First-principles data

When antiperovskite Sc3AlC (crystal structure from r2SCAN) is calculated with DFT (r2SCAN) (remark: its Fermi surface is small, so slight doping could change this greatly), the ρ₀λ figure of merit in the constant-mean-free-path approximation is 164 ×10⁻¹⁶ Ω m².
When a random distribution of interstitial carbon in Ni1 Si2 (No. 225) (2.9 defects per 100 lattice sites) is calculated with LDA on PBEsol geometries (remark: many defects may have changed form on relaxing), the density of states at the Fermi level is 0.28 states/(eV atom).